Calculated properties

formerly bare NbN(100) after exchanging 10.3 N per nm² for F at 3 F per N, removal of one surface atom as NF3(g), 0.78 nm² surface cell
functional: rev-vdW-DF2//r²SCAN+rVV10
remark: not checked against measurements; a rebuilt layer, which a real surface needn't reach; an upper bound; the slab may be too thin
removal energy at the easiest site found, with any ligands taken from the surface: 13.56 eV

hexagonal 4H-SiC(11-20), initially bare, with Cl adsorbed at 14.9 per nm², removal of one surface atom as SiCl3(g), 1.07 nm² surface cell
functional: rev-vdW-DF2//r²SCAN+rVV10
remark: not checked against measurements; a rebuilt layer, which a real surface needn't reach; an upper bound
removal energy at the easiest site found, with any ligands taken from the surface: 4.87 eV

Si0.5Ge0.5(100) p(2×2) buckled-dimer surface with 13.1 O atoms nm⁻² adsorbed on the initially clean surface, removal of one surface atom as Ge(g), 1.23 nm² surface cell
functional: r²SCAN+rVV10
remark: not checked against measurements; a rebuilt layer, which a real surface needn't reach; an upper bound; one random arrangement of the alloy
removal energy at the easiest site found, with any ligands taken from the surface: 4.27 eV

Si(111) terminated with 1 ML F (one per top Si atom) and carrying an extra 5.2 F/nm², removal of one surface atom as SiF4(g), 1.15 nm² surface cell
functional: RPBE//r²SCAN+rVV10
remark: not checked against measurements; a rebuilt layer, which a real surface needn't reach; an upper bound
removal energy at the easiest site found, with any ligands taken from the surface: 0.63 eV